Tungsten in an interstitial position (W$_\text{i}$) in orthorhombic silicon carbodiimide nitride (#41) was studied in DD-RSH-CAM, where its d$_{min}$(W–C), q = -3 equals 2.08 Å.